Within r²SCAN, S at the Σ13 (431) symmetric tilt grain boundary about [-111] in fcc Cu (solute replacing Cu at 1.6 Å from the GB plane, coverage of 1 atom per 0.98 nm²) (remark: this method missed its lab check) is found to have a segregation energy from a substitutional site in bulk Cu (negative if bound) of -0.52 eV.